Calculated properties

## O dangling bond (backed by one Al and one H) with F in place of the O near the interface of amorphous Al2O3 on monolayer WSe2, 1.9 angstroms inside the Al2O3 (amorphous) from interface 2
r²SCAN+rVV10 results
remark: one site in one model; includes a wider rearrangement of the stack; not checked against measurements
passivation reaction energy (negative if exothermic) exchanging atoms with F2 molecules and O2 molecules (Fermi level at mid-gap of monolayer WSe2): -1.55 eV

## gaseous SbH(iPr)2, name: hydridodiisopropylantimony
G0W0@ωB97X-D3(BJ)//ωB97X-D3(BJ) results
ionization energy of occupied level 1, counted from the highest, degenerate levels grouped: 8.5 eV

## uncoated NiAl(110) substrate, ordered monolayer of the phosphonic acid C8H19O3P (R-PO(OH)2 → RPO3H* + ½ H2, R = octyl)
BEEF-vdW on rev-vdW-DF2 geometries results
remark: this kind of calculation missed its lab check
packing density with the lower energy per molecule (3.46 vs. 4.33): 4.33 molecules/nm²

## Nb4N3 [I4/mmm], Ni diffusion by exchange with a vacancy, replacing niobium, with a niobium-site vacancy as its partner
r2SCAN results
remark: not checked against measurements; a lower path may be missing; activation energies built on it missed their lab check
Em in the (001) plane: 3.59 eV
upper bound on the migration barrier for three-dimensional diffusion: 3.63 eV
maximum saddle-point energy of the dopant-moving jumps, with the lowest dopant–vacancy pair as zero: 0.84 eV